Calculated properties

Task: estimate the r2SCAN+rVV10 result for Hf2GeSiO8 [I-4].
Answer: electron effective mass m* 1.48 m_0

Q: What does LDA give for ReTa(100) surface [Cmmm] (11.0 Å thick film)?
A: The mean nearest-neighbour (NN) spacing is 2.630 Å, the separation of the film's two opposite outermost atomic planes is 9.364 Å and the shortest nearest-neighbor distance is 2.550 Å.

Task: estimate the LDA result for Hf3Si2(100) surface [P4/mbm] (14.0 Å thick film) (remark: doubtful: it includes the strain energy of another functional's geometry).
Answer: E_surf 2.7 J m-2

Q: What does revTPSS give for cubic Laves phase Pt2Na (remark: doubtful)?
A: The D(E) averaged from about 0.4 eV below to about 0.4 eV above EF is 0.405 states/eV per atom.

Task: estimate the PET-OMat-S (machine-learned potential) result for WMoCr2N4 [Fmm2].
Answer: polycrystalline shear modulus in the Voigt-Reuss-Hill approximation 144.2 GPa, aggregate Young's modulus Y (VRH) 378.1 GPa, Γ-point frequency of the computational cell's topmost phonon branch 648.8 1/cm, ΔH_mix relative to CrWN2 (Pmm2) and CrMoN2 (Pmm2) -1.171 meV per atom, polycrystalline Poisson's ratio ν (Hill average) 0.311 and longitudinal wave velocity of the polycrystalline aggregate 7.299 km s⁻¹

Q: What does GGA-PBEsol give for Cd10SSe9 [P1]?
A: The cell length a is 4.287 Å, the b is 7.413 Å and the c is 17.65 Å.

Task: estimate the SevenNet-l3i5 (machine-learned potential) result for MgLi2(100) surface [Cmcm] (9.8 Å thick film).
Answer: E_surf 0.4 J m-2

Q: What does GGA-PBE give for a neutral C-on-Si antisite in GeSiC2 [R3m] (28-atom cell, from the pure elements) (remark: doubtful: it includes the strain energy of another functional's geometry)?
A: The ΔEf is 3.6 eV.

Task: estimate the GGA-PBE result for the (100) surface of PNbS4 [I-4] (8.4 Å film) (remark: doubtful: the cells may differ in a second way, such as a distortion that only some of them made, so their differences needn't come from the stated change).
Answer: E_vac − E_CBM 5.3 eV

Q: What does MACE-MPA-0 (machine-learned potential) give for NbTa2TiO8(010) surface [Imm2] (10.3 Å thick film)?
A: The E_surf is 0.8 J m-2.

Q: What does GGA-PBE give for Ti3Ni3O8 [R-3m] (remark: doubtful: it includes the strain energy of another functional's geometry)?
A: The formation energy from the elements is -2.0 eV per atom.

Q: What does WC give for Al2Ga3P5(11-20) surface [R3m] (7.8 Å thick film)?
A: The E_vac − E_CBM is 4.1 eV.

Task: estimate the GGA-PBEsol result for Nb3Zr [Cmmm].
Answer: cell length a 3.299 Å, b 4.783 Å, c 9.371 Å, density 8.309 g/cm^3, mean nearest-neighbour (NN) spacing 2.795 Å and shortest nearest-neighbor distance 2.758 Å

Q: What does LDA give for ZrTi2S6 [P-3m1]?
A: The theoretical highest occupied to lowest unoccupied eigenvalue gap is 0.049 eV.

Q: What does PET-OMat-S (machine-learned potential) give for Pd2Ni2Ir4Ge3Si5 [Pm]?
A: The cell volume per atom is 15 Å³/atom.

Q: What does PBEsol+D3 give for gamma-cesium lead bromide(010) surface (9.3 Å thick film)?
A: The E_surf is 0.3 J m-2.

Q: What does MACE-MPA-0 (machine-learned potential) give for HfMg4Ca [P-6m2]?
A: The C44 is 2.00 GPa.

Q: What does GGA-PBE give for Ga3P2As(110) surface [Cmc2_1] (11.4 Å thick film)?
A: The ionization potential is 5.3 eV.

Task: estimate the GGA-PBEsol result for an indium atom occupying a cadmium lattice site (InCd) in CsNiCl3-type cesium cadmium bromide (substituted fraction x = 1/6).
Answer: substitutional energy 0.8 eV

Task: estimate the r2SCAN+D3(BJ) result for perovskite KMgF3 [Pm-3m].
Answer: static dielectric constant 6
Measurements on KMgF3 (Pm-3m) find a static permittivity of 5.98.

Q: What does GGA-PBE give for a silicon atom occupying an aluminum lattice site (SiAl) (site 2 of 2) in Al2GaN3 [P3m1] (substituted fraction x = 1/8) (remark: doubtful)?
A: The total magnetic moment per cell is 0.180 μ_B and the highest spin magnetic moment among all atomic sites is 0.005 μ_B.

Task: estimate the r²SCAN result for N substituting for O in ilmenite-type LiAsO3 [R-3] (1 in 24) (remark: doubtful: it includes the strain energy of another functional's geometry).
Answer: substitutional energy 4.6 eV

Task: estimate the r²SCAN result for In2YN3(010) surface [Immm] (9.7 Å thick film).
Answer: ionization potential 4.2 eV

Q: What does SevenNet-0 (machine-learned potential) give for PtIrGe2 [Pmn2_1]?
A: The cell volume per atom is 16 Å³/atom.